the Ba<sub>2</sub>MgSn<sub>6</sub> (10-10) surface [P-3m1] (film 12.0 angstroms in thickness) was studied in PBEsol, where its surface energy equals 0.5 J m-2.

Within HSE06, the Pd<sub>2</sub>Ag<sub>7</sub> (0001) surface [P-31m] (film 6.9 angstroms in thickness) (remark: doubtful: it includes the strain energy of another functional's geometry) is found to have a surface energy of 0.8 J m-2.